We ran r²SCAN on GaIr$_5$Ta$_4$ (space group P2/m) and found that its shear modulus μ is 104 GPa and its elastic modulus is 278 GPa.

We ran r²SCAN on Rb3W2Si2N8 (space group P-4m2) and found that its average volume per atom is 18.3 Å³ per atom.

We ran r²SCAN on LiSi2N3 (space group Cmc21) (anion: N) and found that its ΔE$_{hydrolysis}$ (to NH$_3$) is -1.24 eV per H₂O.

We ran r²SCAN on a (10$\bar{1}$)-oriented surface of Ga$_2$Ge$_2$O$_7$ (space group P2$_1$/c) and found that its ionization energy is 7.71 eV.

When Th$_5$Y$_5$La$_5$H$_4$O$_{20}$F$_6$ (space group Cm) is calculated with HSE06, the formation energy per atom is -3.56 eV per atom.

When a (011)-oriented surface of Na$_7$O$_6$P (space group P2$_1$) is calculated with r²SCAN, the surface energy per unit area is 0.50 J m⁻².

We ran r²SCAN on Be$_3$CdTe$_4$ (space group P$\bar{4}$3m) and found that its bulk modulus is 53 GPa.

When YBa$_2$O$_3$F (space group P4/nmm) is calculated with r²SCAN, the electronic part of the relative permittivity at the r²SCAN level is 3.47.